Calculations on NbSbO5 in #9 with r2SCAN (remark: doubtful: it includes the strain energy of another functional's geometry) yield a formation energy per atom of -2.23 eV per atom.